Simulation summary

methylated a-SiO2 slab modeling SiOCH, bearing 2.8 Si-CH3 groups and 1.4 OH groups per nm², reaction O-H* + TaCl5 → O-TaCl4* + HCl, simulation cell cross-section 1.45 nm² by HSE06-D3(BJ)//r²SCAN+rVV10 (remark: r2SCAN+rVV10 missed its lab check on barriers; one patch of a glass that a learned potential made; the slab may have a lower form) → ΔE‡ (from the adsorbed state) 0.65 eV, saddle-point energy relative to the isolated reactants -0.43 eV
Si(100)-(2×1), with one Cl on each dimer atom, etch step (*Ge)SiCl3 → *GeCl + SiCl2(g) (SiCl2 leaving; once the site has reacted with 2 Cl2; Ge in place of two of the site's Si neighbours), 1.18 nm² cell by r²SCAN+rVV10 (remark: this method missed its lab check on barriers; includes the strain of a crowded layer) → barrier height 1.30 eV, E_TS − E_products(ads) 0.25 eV, largest cumulative energy rise from any state to a later one on the reaction and desorption pathway 1.30 eV
H-covered Si(001)-2×1, reaction GeH3SiH3(g) + H* → SiH3* + GeH4(g) (exchange with a surface group; the two bonds swap partners) at a surface Ge atom next to Ge, 2.36 nm² cell by r²SCAN+rVV10 (remark: not checked against measurements) → transition-state energy above the adsorbed reactants 2.18 eV, ΔE_TS (vs. separated reactants) 1.83 eV, transition-state energy relative to the adsorbed products 2.27 eV, overall barrier E_b (biggest climb from any state to a downstream state, up to and including desorption) 2.18 eV